Calculated properties

formula & system & theory & remark & result \\
\hline
phosphosilicate glass (P/Si molar ratio 0.125, simulated as Si$_{32}$P$_4$O$_{74}$) & reaction Si-O + H2S → Si-SH + H-O of one molecule with one Si-O bond, at the TS for cleavage of one typical Si–O bond (length 1.62 Å, Si–O–Si angle 141°, Si center bound to 4 O, departing O to 2 Si) & r2SCAN+rVV10 & the glass is a bond-switching model; other bonds change too & Bader charge on the attacked Si atom 3.21 e; net Bader charge on the departing O -1.49 e; atoms-in-molecules (AIM) net charge of the molecule's sulfur -0.45 e; AIM charge on the hydrogen atom being transferred 0.46 e \\
interstitial H near the interface of Si3N4 on the polar faces of GaN & 2.5 Å into the GaN from interface 2, the N face, (000-1), of GaN against Si3N4, bonded to 1 N at charge +1, bonded to 2 Ga at charge -1 & DFT-r2SCAN & one site in one model; a metastable level in HSE06; the H stays a proton, with its electrons on the stack's own atoms; the same calculation in HSE06 missed its lab check & (0/-1) charge transition level above the VBM of GaN 2.15 eV \\